Simulation summary

2H-AlN, nitrogen antisite on the aluminum site (N$_{Al}$), charge -1, spin 1/2, about Cs symmetry, nucleus: Al with 4 N at 1.87 to 1.95 Å, 2.33 Å from the atom with the most spin, mean of 2 alike / r2SCAN on HSE06 geometries / quadrupole coupling eQVzz/h of ²⁷Al: 4.91 MHz / net spin on the atom (in its Voronoi cell): 0.015 electrons
corundum (Al$_{2}$O$_{3}$), substitutional arsenic impurity at the aluminum site (As$_{Al}$), charge +1, spin 1/2, about C3 symmetry, nucleus: Al with 6 O at 1.85 to 1.97 Å, 3.54 Å from the atom with the most spin, mean of 3 alike / HSE06 hybrid DFT (remark: this charge is never the stable one; the sign means little, as η is near 1) / quadrupole coupling eQVzz/h of ²⁷Al: 2.01 MHz / field-gradient asymmetry η: 0.94